{"compound": "YAlO3", "space_group": "R-3c, no. 167", "system": "at 4 GPa", "method": "LDA", "remark": "doubtful: it includes the strain energy of another functional's geometry", "enthalpy with the R32 phase taken as zero [meV/atom]": -260.6}
{"compound": "L12 PtFe3", "space_group": "Pm-3m, no. 221", "method": "SCAN", "DOS near E_F (about ±0.2 eV) [states/eV per atom]": 0.963, "average electron speed at the Fermi level [10⁵ m/s]": 3.084, "spin polarisation in the vicinity of the Fermi level [%]": -78.52, "largest local magnetic moment (spin contribution) [μ_B]": 3.031, "experiment": "ordered moment 2.7 μB (ordered fcc, for Fe)"}
{"compound": "CrPS4", "space_group": "C2/m", "system": "spins ferromagnetic", "method": "optB88-vdW", "formation energy from the elements [eV per atom]": -0.64}
{"compound": "MgSn5O6", "space_group": "P3m1", "system": "on the lattice of MgZn5O6", "method": "BLYP", "DOS near E_F (about ±0.4 eV) [states/eV per atom]": 0.270}
{"compound": "Ga2SeS", "space_group": "P-6m2", "system": "-2% uniaxial strain along [1-100]", "method": "PET-OMAD-S+D3(BJ) (machine-learned potential)", "E_strained − E_unstrained [meV/atom]": 2.735, "stress along the uniaxial loading direction (positive for tension) [GPa]": -1.984}
{"compound": "AlGaB2N4", "space_group": "Amm2, no. 38", "method": "LDA", "calculated energy gap [eV]": 3.03}
{"compound": "Y2CH2", "space_group": "I-4m2", "method": "r²SCAN", "m_e* [mₑ]": 1.50}
{"compound": "HfZrTi2O8", "space_group": "C222, no. 21", "method": "GGA-PBE", "remark": "doubtful: it includes the strain energy of another functional's geometry", "formation energy from the elements [eV per atom]": -3.28}
{"compound": "HfTiO4", "space_group": "I-4m2", "system": "at 5 GPa", "method": "GGA-PBEsol", "change in cell volume [%]": -2.526}
{"compound": "NaLuO2", "space_group": "R-3m", "method": "HSE06@PBE", "calculated E_g^dir [eV]": 5.636}
{"compound": "In2Al3P2As3", "space_group": "R3m, no. 160", "method": "MACE-MPA-0 (machine-learned potential)", "shear modulus (VRH average) [GPa]": 30.11, "modulus of elasticity (Hill average) [GPa]": 79.35, "c11 [GPa]": 122.8, "c12 [GPa]": 52.94, "c13 [GPa]": 41.86, "c33 [GPa]": 133.4}
{"compound": "CuAlSn2O6", "space_group": "R3, no. 146", "method": "rigid-ion Morse (force field)", "cell volume per atom [Å3/atom]": 10.4}
{"compound": "Y2Sc2InN5", "space_group": "I4mm, no. 107", "method": "GGA-PBE", "cell volume per atom [Å3/atom]": 13.3}
{"compound": "InN", "method": "PBE+D3(BJ)", "lattice parameter a [Å]": 3.558, "c-axis length [Å]": 5.750, "crystal density [g/cm^3]": 6.788, "average nearest-neighbor distance [Å]": 2.169, "shortest In nearest-neighbor distance [Å]": 2.169, "experiment": "a = 3.533, c = 5.692 Å, density 6810 kg/m³ (wurtzite, 300 K)"}
{"compound": "Sc5BN6", "space_group": "R32, no. 155", "method": "GGA-PBEsol", "cell volume per atom [Å3/atom]": 12.2}
{"compound": "ordered Ge0.5Si0.5O2", "space_group": "Imm2, no. 44", "system": "at 2.5 GPa", "method": "LDA", "calculated E_g^dir [eV]": 4.486}